compound & case & functional & remark & result \\
\hline
a-In-Ga-O (cation ratio In:Ga = 2:1) & O atom (neighbours Ga at 1.92 Å (which has 3 O), In at 2.19 Å (6 O), In at 2.21 Å (5 O), In at 2.42 Å (6 O); 2.7 Å from the defect) at an O vacancy (charge 0; the missing O was bonded to 2 In and 2 Ga; nearest metals Ga at 1.6 Å, Ga at 1.7 Å, In at 2.6 Å, In at 2.8 Å and Ga at 3.4 Å), 1 eV line broadening, absolute energy scale set by the measured peak of ZnO & LAK with a full core hole on r2SCAN geometries & such values missed their lab check; a learned potential made the glass; includes a lasting rearrangement of the glass & oxygen K-edge photoabsorption onset (defined by σ reaching 0.25 Mb) 531.53 eV; spectral centroid E$_{c}$ of the oxygen K-edge absorption in the range 528 to 548 eV 538.41 eV; photon energy of the 1st of 4 absorption maxima at the oxygen K edge 533.9 eV; O K-edge absorption peak energy (2nd of 4 peaks) 539.2 eV; position of the 3rd of 4 oxygen K-edge X-ray absorption peaks 542.3 eV; position of the 4th of 4 absorption peaks at the O K edge 546.9 eV \\
amorphous phase of InGaZnO$_{4}$ (3 K/ps quench) & random O atom, defects: none & r2SCAN with half a core hole & such values missed their lab check; a learned potential made the glass & mean E$_{onset}$ at the O K edge (7 sites bonded to 1 In + 2 Ga, threshold 0.25 Mb, broadening 1 eV, calibrated to expt. ZnO peak) 532.40 eV; 8-site average of the K-shell photoabsorption threshold E$_{th}$ of O in a coordination environment of 1 In, 1 Ga and 1 Zn (0.25 Mb crossing, 1 eV smearing, calibrated to the experimental ZnO peak position) 531.94 eV; 4-site average of the K-shell photoabsorption threshold E$_{th}$ of O in a coordination environment of 1 In, 1 Ga and 2 Zn (0.25 Mb crossing, 1 eV smearing, calibrated to the experimental ZnO peak position) 532.37 eV; mean E$_{onset}$ at the O K edge (3 sites bonded to 1 In + 3 Zn, threshold 0.25 Mb, broadening 1 eV, calibrated to expt. ZnO peak) 531.90 eV; 64-site mean of the normalised first moment M$_{1}$/M$_{0}$ of the O K-edge XAS (528–548 eV integration window, 1 eV broadening, calibrated against the measured ZnO peak) 538.85 eV; spectral centre of mass of the O K-edge absorption (528 to 548 eV, 1 eV smearing, calibrated using the measured peak of ZnO, minimum among 64 sites) 537.80 eV \\
a-In-Zn-O (cation ratio In:Zn = 1:2) & O atom (neighbours Zn at 2.00 Å (which has 4 O), Zn at 2.07 Å (5 O), In at 2.11 Å (5 O), In at 2.17 Å (6 O)), defect-free, melt-quenched sample 4, broadened by 1 eV, energy scale aligned to the experimental peak of ZnO & r2SCAN with a full core hole & such values missed their lab check; a learned potential made the glass & oxygen K-edge photoabsorption onset (defined by σ reaching 0.25 Mb) 531.59 eV; spectral centroid E$_{c}$ of the oxygen K-edge absorption in the range 528 to 548 eV 538.41 eV; photon energy of the 1st of 3 absorption maxima at the oxygen K edge 533.8 eV; O K-edge absorption peak energy (2nd of 3 peaks) 535.7 eV; position of the 3rd of 3 oxygen K-edge X-ray absorption peaks 537.5 eV \\
amorphous Ga-Zn oxide (Ga:Zn = 5:1) & O atom (of a hydroxyl; neighbours Ga at 1.91 Å (which has 5 O), Ga at 1.91 Å (6 O); H at 0.971 Å; 0.97 Å from the defect) at interstitial H (charge +1; as a hydroxyl; nearest metals Ga at 2.3 Å, Ga at 2.4 Å, Ga at 2.7 Å, Ga at 2.9 Å and Ga at 3.1 Å), 1 eV broadening, energy scale calibrated to ZnO's measured peak & r2SCAN with half a core hole & such values missed their lab check; a learned potential made the glass & oxygen K-edge photoabsorption onset (defined by σ reaching 0.25 Mb) 534.84 eV; spectral centroid E$_{c}$ of the oxygen K-edge absorption in the range 528 to 548 eV 540.78 eV; photon energy of the 1st of 2 absorption maxima at the oxygen K edge 537.4 eV; O K-edge absorption peak energy (2nd of 2 peaks) 541.0 eV \\
amorphous indium gallium zinc oxide with an atomic ratio of In:Ga:Zn = 3:1:2 & O atom (neighbours Ga at 1.93 Å (which has 4 O), In at 2.23 Å (5 O), In at 2.24 Å (6 O), In at 2.31 Å (5 O)), defect-free, melt-quenched sample 5, broadened by 1 eV, energy scale aligned to the experimental peak of ZnO & r2SCAN with a full core hole & such values missed their lab check; a learned potential made the glass & oxygen K-edge photoabsorption onset (defined by σ reaching 0.25 Mb) 532.08 eV; spectral centroid E$_{c}$ of the oxygen K-edge absorption in the range 528 to 548 eV 538.17 eV; photon energy of the 1st of 2 absorption maxima at the oxygen K edge 533.5 eV; O K-edge absorption peak energy (2nd of 2 peaks) 539.0 eV \\
a-Ga-Zn-O (cation ratio Ga:Zn = 1:5) & O atom (neighbours Ga at 1.83 Å (which has 4 O), Zn at 1.92 Å (4 O), Zn at 2.01 Å (4 O)), defect-free, melt-quenched sample 5, broadened by 1 eV, energy scale aligned to the experimental peak of ZnO & r2SCAN with half a core hole & such values missed their lab check; a learned potential made the glass & oxygen K-edge photoabsorption onset (defined by σ reaching 0.25 Mb) 531.95 eV; spectral centroid E$_{c}$ of the oxygen K-edge absorption in the range 528 to 548 eV 538.81 eV; photon energy of the 1st of 2 absorption maxima at the oxygen K edge 536.6 eV; O K-edge absorption peak energy (2nd of 2 peaks) 541.4 eV \\
a-In-Zn-O (cation ratio In:Zn = 1:5) & O atom (neighbours Zn at 1.94 Å (which has 4 O), Zn at 1.95 Å (4 O), Zn at 2.02 Å (4 O), In at 2.23 Å (6 O); 3.99 Å from the defect) at an O vacancy (charge 0; the missing O was bonded to 2 In and 2 Zn; nearest metals In at 1.2 Å, Zn at 2.0 Å, In at 2.5 Å, Zn at 2.7 Å and Zn at 3.6 Å), 1 eV line broadening, absolute energy scale set by the measured peak of ZnO & LAK with a full core hole on r2SCAN geometries & such values missed their lab check; a learned potential made the glass & oxygen K-edge photoabsorption onset (defined by σ reaching 0.25 Mb) 532.08 eV; spectral centroid E$_{c}$ of the oxygen K-edge absorption in the range 528 to 548 eV 538.41 eV; photon energy of the 1st of 3 absorption maxima at the oxygen K edge 534.8 eV; O K-edge absorption peak energy (2nd of 3 peaks) 537.3 eV; position of the 3rd of 3 oxygen K-edge X-ray absorption peaks 544.5 eV \\
amorphous indium gallium zinc oxide with an atomic ratio of In:Ga:Zn = 1:4:1 & O atom (neighbours Ga at 1.82 Å (which has 4 O), Ga at 1.85 Å (4 O), Zn at 2.02 Å (5 O)), defect-free, melt-quenched sample 6, broadened by 1 eV, energy scale aligned to the experimental peak of ZnO & r2SCAN with a full core hole & such values missed their lab check; a learned potential made the glass & oxygen K-edge photoabsorption onset (defined by σ reaching 0.25 Mb) 532.57 eV; spectral centroid E$_{c}$ of the oxygen K-edge absorption in the range 528 to 548 eV 538.99 eV; photon energy of the 1st of 2 absorption maxima at the oxygen K edge 534.5 eV; O K-edge absorption peak energy (2nd of 2 peaks) 538.0 eV \\
a-Ga-Zn-O (cation ratio Ga:Zn = 1:1) & O atom (neighbours Ga at 1.85 Å (which has 5 O), Ga at 1.97 Å (5 O), Zn at 2.00 Å (5 O)), defect-free, melt-quenched sample 5, broadened by 1 eV, energy scale aligned to the experimental peak of ZnO & LAK with a full core hole on r2SCAN geometries & such values missed their lab check; a learned potential made the glass & oxygen K-edge photoabsorption onset (defined by σ reaching 0.25 Mb) 531.65 eV; spectral centroid E$_{c}$ of the oxygen K-edge absorption in the range 528 to 548 eV 538.88 eV; photon energy of the 1st of 3 absorption maxima at the oxygen K edge 534.0 eV; O K-edge absorption peak energy (2nd of 3 peaks) 538.9 eV; position of the 3rd of 3 oxygen K-edge X-ray absorption peaks 546.1 eV \\
a-Ga-Zn-O (cation ratio Ga:Zn = 2:1) & O atom (neighbours Ga at 1.84 Å (which has 5 O), Zn at 1.90 Å (4 O), Zn at 1.93 Å (3 O)), defect-free, melt-quenched sample 8, broadened by 1 eV, energy scale aligned to the experimental peak of ZnO & r2SCAN with a full core hole & such values missed their lab check; a learned potential made the glass & oxygen K-edge photoabsorption onset (defined by σ reaching 0.25 Mb) 532.09 eV; spectral centroid E$_{c}$ of the oxygen K-edge absorption in the range 528 to 548 eV 538.81 eV; O K-edge XAS peak position (only peak) 537.4 eV \\
a-In-Zn-O (cation ratio In:Zn = 2:1) & mean spectrum of 8 random O atoms, defect-free, melt-quenched sample 5, broadened by 1 eV, energy scale aligned to the experimental peak of ZnO & LAK with a full core hole on r2SCAN geometries & such values missed their lab check; a learned potential made the glass & oxygen K-edge photoabsorption onset (defined by σ reaching 0.25 Mb) 531.37 eV; spectral centroid E$_{c}$ of the oxygen K-edge absorption in the range 528 to 548 eV 538.22 eV; O K-edge XAS peak position (only peak) 533.5 eV \\
amorphous In-Ga-Zn oxide (In:Ga:Zn = 5:1:3) & O atom (neighbours Zn at 1.89 Å (which has 4 O), Zn at 2.01 Å (4 O), Zn at 2.02 Å (4 O), In at 2.31 Å (5 O); 3.3 Å from the defect) at an O vacancy (charge +2; the missing O was bonded to 2 In and 2 Zn; nearest metals In at 2.1 Å, Zn at 2.4 Å, In at 2.5 Å, Zn at 2.7 Å and Zn at 2.9 Å), 1 eV broadening, energy scale calibrated to ZnO's measured peak & r2SCAN with half a core hole & such values missed their lab check; a learned potential made the glass; includes a lasting rearrangement of the glass & oxygen K-edge photoabsorption onset (defined by σ reaching 0.25 Mb) 531.60 eV; spectral centroid E$_{c}$ of the oxygen K-edge absorption in the range 528 to 548 eV 538.77 eV; photon energy of the 1st of 4 absorption maxima at the oxygen K edge 533.7 eV; O K-edge absorption peak energy (2nd of 4 peaks) 536.8 eV; position of the 3rd of 4 oxygen K-edge X-ray absorption peaks 541.2 eV; position of the 4th of 4 absorption peaks at the O K edge 546.4 eV \\